Simulation summary

Crystal  Symmetry  Theory  Remark  Formation energy from the elements [eV/atom]
Ge4S5Se3  Pm  LDA  doubtful: it includes the strain energy of another functional's geometry  -0.26
In2Ga2P3As  P-4m2  PBEsol  -  -0.27
KNa2Au3C6  C2/m  rSCAN  doubtful: it includes the strain energy of another functional's geometry  0.18
LuZrGe4  Pm  PBEsol  doubtful: it relaxed to a cell whose proportions differ from the given one's by over 8%  -0.68
Pt4I5Br3  P1  r2SCAN+SOC  doubtful: it includes the strain energy of another functional's geometry  -0.35
BaHBr2  P2/m  r2SCAN  -  -1.99
RbLiZnO2  I-4m2  LDA  -  -1.76
Sc2HfMn  P4/mmm  r2SCAN  doubtful: it relaxed to a cell whose proportions differ from the given one's by over 8%  0.04
Ga3Al2N4Sb  R3m  HSE06  -  -0.70
Li2SnGeSe2S2  Cm  r2SCAN  -  -0.84
Mg2CoPtCu4  I4/mmm  PBEsol  not the ground state  -0.11
CGeSi6  Amm2  HSE06  doubtful: it includes the strain energy of another functional's geometry  0.25